Simulation summary

* rhombohedral Al3NiCo4 (#160), (11-20)-oriented surface, 3.9-Å-thick slab: GGA-PBEsol calculated bandgap 0.00 eV
* Pd5AuBi2 (I4/mmm): GGA-PBEsol calculated bandgap 0.00 eV
* orthorhombic GaScRbF7 (#38): rSCAN calculated bandgap 5.75 eV
* cubic AlFe2Ti (#225): r²SCAN calculated bandgap 0.00 eV
* tetragonal Ag3Mg4 (#139): HSE calculated bandgap 0.00 eV
* SmCo2Si2 (I4/mmm): SOGGA calculated bandgap 0.00 eV
* monoclinic CuAl (#11), (010)-oriented surface, 10.0-Å-thick slab: HSE12 calculated bandgap 0.00 eV; vs experimental value: bulk CuAl (C2/m): band gap = 0 eV (metallic, no gap)
* monoclinic ordered W0.5Mo0.5STe (#6): GW (G0W0 from r²SCAN) calculated bandgap 0.88 eV